Computed values

At the transition-state theory on optB88-vdW//r2SCAN+rVV10 level, (cyclopentadienyl)tris(dimethylamido)hafnium adsorbed on a full inhibitor layer of trichloro(propyl)silane (bound by Si(nPr)Cl3 → SiC3H7* + 3 Cl*; 1.3 per nm²) on clean W(110) surface (1.48 nm² cell, gas at 10 Pa) (remark: not checked against measurements; the inhibitors move aside, over an unknown barrier; with estimated vibrations) shows a lg θ$_{eq}$ for molecular adsorption at 250 °C, with no reactions considered of -8.2.